First-principles data

added carbon atom in amorphous TaC, averaged over cells, excluding ZPE
functional: r2SCAN meta-GGA
remark: not checked against measurements; the glass itself settled at a site, which makes this unsure; a cell of the glass isn't fully settled; the settled glass's own saddles weren't calculated, which makes the barrier unsure; a most stable site has a host atom moved to another place, and a lower one may have been missed; the chain of hops may not join up in DFT; exchange with the host's own atoms wasn't searched, and may be easier; for H in metallic glasses such barriers are mostly above the measured ones; a learned potential made the glass
diffusion energy barrier: 3.24 eV

added fluorine atom in amorphous Ti₄₇N₃₃O₂₀, one supercell, highest-energy transition state of the easiest percolating path, with Ti atoms at 1.94, 1.97 and 2.01 Å, ZPE not included
functional: r2SCAN meta-GGA
remark: not checked against measurements; the glass itself settled at a site, which makes this unsure; the glass itself settled at a saddle, which makes this unsure; a most stable site has a host atom moved to another place, and a lower one may have been missed; for H in metallic glasses such barriers are mostly above the measured ones; a learned potential made the glass
diffusion energy barrier: 3.01 eV

added boron atom in amorphous WSi₂, in one cell, at the highest saddle of the easiest endless path, with nearby atoms Si 1.96, Si 2.03, W 2.16, W 2.28, W 2.50 Å away, without zero-point energy
functional: PBEsol on rescaled r²SCAN geometries
remark: not checked against measurements; the glass itself settled at a site, which makes this unsure; for H in metallic glasses such barriers are mostly above the measured ones; a learned potential made the glass
diffusion energy barrier: 1.59 eV

added boron atom in amorphous Ta₂N, averaged over cells, excluding ZPE
functional: RPBE on rescaled r²SCAN geometries
remark: not checked against measurements; a most stable site has a host atom moved to another place, and a lower one may have been missed; an unconverged hop may be higher; a site's energy may be too low, if the glass itself settled; for H in metallic glasses such barriers are mostly above the measured ones; a learned potential made the glass
diffusion energy barrier: 3.09 eV

added oxygen atom in amorphous Ta₃₉Al₁₄N₄₇, one simulation cell, top saddle of the lowest-energy percolating diffusion path, with Al at 1.90 Å, Al at 1.94 Å and Ta at 1.99 Å, ZPE neglected
functional: RPBE on rescaled r²SCAN geometries
remark: not checked against measurements; the glass itself settled at a site, which makes this unsure; a most stable site has a host atom moved to another place, and a lower one may have been missed; an unconverged hop may be higher; for H in metallic glasses such barriers are mostly above the measured ones; a learned potential made the glass
diffusion energy barrier: 2.23 eV